Computed values

Crystal, Symmetry, Theory, Result
K4La3YS8, R-3m, r2SCAN+rVV10 shifted to the HSE06 gap, index of refraction at 589 nm for light polarized perpendicular to the c-axis 2.29; index of refraction for c-polarized light (589 nm) 2.15
Be₂Zn₂K₂Si₃O₁₁, Imma, r2SCAN shifted to the HSE06 gap, refractive index n along [100] at λ = 589 nm 1.64; refractive index at 589 nm for light polarized along b 1.62; index of refraction for c-polarized light (589 nm) 1.62
AuCs₃Se₂, R3̄c, r2SCAN+rVV10 shifted to the HSE06 gap, index of refraction at 589 nm for light polarized perpendicular to the c-axis 1.96; index of refraction for c-polarized light (589 nm) 2.30
EuMn(CO3)2, R-3, r2SCAN+U shifted to the HSE06 gap, index of refraction at 589 nm for light polarized perpendicular to the c-axis 1.84; index of refraction for c-polarized light (589 nm) 1.67
C₂₂H₁₈N₄O₂S₂, P1̄, r2SCAN+rVV10 shifted to the HSE06 gap, "RI at 589 nm (vibration direction 46° from a) 1.65; n (λ = 589 nm, E at 33° to b) 2.07; index of refraction at 589 nm for light polarized 43° from the c-axis 2.19"
NaPbCuF6, P312, r2SCAN shifted to the HSE06 gap, index of refraction at 589 nm for light polarized perpendicular to the c-axis 2.14; index of refraction for c-polarized light (589 nm) 2.33
Al₂GaLi₃O₆, C2/m, r2SCAN shifted to the HSE06 gap, refractive index n for 589 nm light polarised normal to (001) 1.71; refractive index n along [100] at λ = 589 nm 1.75; refractive index at 589 nm for light polarized along b 1.75
NiFrPS₄, I4/mcm, r2SCAN+rVV10 shifted to the HSE06 gap, index of refraction at 589 nm for light polarized perpendicular to the c-axis 1.87; index of refraction for c-polarized light (589 nm) 2.24